Calculated properties

In0.1875Ga0.8125As0.25Sb0.75/In0.0625Al0.9375As0.0625Sb0.9375 on GaSb(001) by HSE06 + spin-orbit coupling => barrier height for electrons going from In0.1875Ga0.8125As0.25Sb0.75 to In0.0625Al0.9375As0.0625Sb0.9375 0.788 eV, barrier height for holes going from In0.1875Ga0.8125As0.25Sb0.75 to In0.0625Al0.9375As0.0625Sb0.9375 0.333 eV, theoretical energy gap of In0.1875Ga0.8125As0.25Sb0.75 0.313 eV, theoretical energy gap of In0.0625Al0.9375As0.0625Sb0.9375 1.43 eV
junction between NaSbO3 and AgTaO3 on a (001) LaGaO3 substrate by a dielectric-dependent hybrid + spin-orbit coupling (remark: this method failed a lab check: barrier for electrons) => barrier height for electrons going from NaSbO3 to AgTaO3 1.23 eV
junction between Si0.6875Ge0.3125 and Si0.96875Ge0.03125 on a (001) Si substrate by HSE06 + spin-orbit coupling => barrier height for electrons going from Si0.6875Ge0.3125 to Si0.96875Ge0.03125 -0.0921 eV, barrier height for holes going from Si0.6875Ge0.3125 to Si0.96875Ge0.03125 0.294 eV, theoretical energy gap of Si0.6875Ge0.3125 0.896 eV, theoretical energy gap of Si0.96875Ge0.03125 1.10 eV
junction between In0.875Ga0.125As and Al0.375Ga0.625As0.0625Sb0.9375 on a (001) InP substrate by HSE06 + spin-orbit coupling => barrier height for electrons going from In0.875Ga0.125As to Al0.375Ga0.625As0.0625Sb0.9375 1.09 eV, barrier height for holes going from In0.875Ga0.125As to Al0.375Ga0.625As0.0625Sb0.9375 -0.552 eV, theoretical energy gap of In0.875Ga0.125As 0.369 eV, theoretical energy gap of Al0.375Ga0.625As0.0625Sb0.9375 0.907 eV
junction between GaN and In0.25Ga0.75N on a (0001) GaN substrate by HSE06 + spin-orbit coupling => barrier height for electrons going from GaN to In0.25Ga0.75N -0.660 eV, theoretical energy gap of GaN 3.22 eV, theoretical energy gap of In0.25Ga0.75N 2.30 eV
In0.25Al0.1875Ga0.5625N/In0.125Ga0.875N on GaN(0001) by HSE06 + spin-orbit coupling => barrier height for electrons going from In0.25Al0.1875Ga0.5625N to In0.125Ga0.875N 0.111 eV, theoretical energy gap of In0.25Al0.1875Ga0.5625N 2.68 eV, theoretical energy gap of In0.125Ga0.875N 2.75 eV
GaAs0.6875Sb0.3125/Al0.875Ga0.125As on AlAs(001) by HSE06 + spin-orbit coupling => barrier height for electrons going from GaAs0.6875Sb0.3125 to Al0.875Ga0.125As 0.102 eV, barrier height for holes going from GaAs0.6875Sb0.3125 to Al0.875Ga0.125As 0.981 eV, theoretical energy gap of GaAs0.6875Sb0.3125 0.900 eV, theoretical energy gap of Al0.875Ga0.125As 1.98 eV
junction between InAs and In0.25Al0.5625Ga0.1875As0.4375Sb0.5625 on a (001) InP substrate by HSE06 + spin-orbit coupling => barrier height for electrons going from InAs to In0.25Al0.5625Ga0.1875As0.4375Sb0.5625 1.12 eV, barrier height for holes going from InAs to In0.25Al0.5625Ga0.1875As0.4375Sb0.5625 -0.177 eV, theoretical energy gap of InAs 0.319 eV, theoretical energy gap of In0.25Al0.5625Ga0.1875As0.4375Sb0.5625 1.26 eV
junction between Si0.625Ge0.375 and Si0.8125Ge0.1875 on a (001) Si0.75Ge0.25 substrate by HSE06 + spin-orbit coupling => barrier height for electrons going from Si0.625Ge0.375 to Si0.8125Ge0.1875 -0.139 eV, barrier height for holes going from Si0.625Ge0.375 to Si0.8125Ge0.1875 0.170 eV, theoretical energy gap of Si0.625Ge0.375 0.976 eV, theoretical energy gap of Si0.8125Ge0.1875 1.01 eV
junction between In0.8125Ga0.1875As and In0.625Ga0.375P on a (001) InP substrate by HSE06 + spin-orbit coupling => barrier height for electrons going from In0.8125Ga0.1875As to In0.625Ga0.375P 0.534 eV, barrier height for holes going from In0.8125Ga0.1875As to In0.625Ga0.375P 0.379 eV, theoretical energy gap of In0.8125Ga0.1875As 0.421 eV, theoretical energy gap of In0.625Ga0.375P 1.33 eV
junction between GaAs0.5625Sb0.4375 and AlAs on a (001) In0.3125Ga0.6875As substrate by HSE06 + spin-orbit coupling => barrier height for electrons going from GaAs0.5625Sb0.4375 to AlAs 0.0538 eV, barrier height for holes going from GaAs0.5625Sb0.4375 to AlAs 0.946 eV, theoretical energy gap of GaAs0.5625Sb0.4375 0.798 eV, theoretical energy gap of AlAs 1.80 eV
junction between Si0.5Ge0.375Sn0.125 and Ge on a (001) Si0.25Ge0.75 substrate by HSE06 + spin-orbit coupling => barrier height for electrons going from Si0.5Ge0.375Sn0.125 to Ge 0.146 eV, barrier height for holes going from Si0.5Ge0.375Sn0.125 to Ge -0.251 eV, theoretical energy gap of Si0.5Ge0.375Sn0.125 0.809 eV, theoretical energy gap of Ge 0.704 eV